{"compound": "NaFe4Sb12", "space_group": "Im-3", "method": "PBE", "net spin moment [μB/atom]": 0.2}
{"compound": "MgZnO2", "space_group": "P-4m2", "system": "+2% biaxial strain in the (001) plane, other dimensions held", "method": "LDA", "E_strain [meV/atom]": 8.114, "mean biaxial stress (tension positive) [GPa]": 5.743}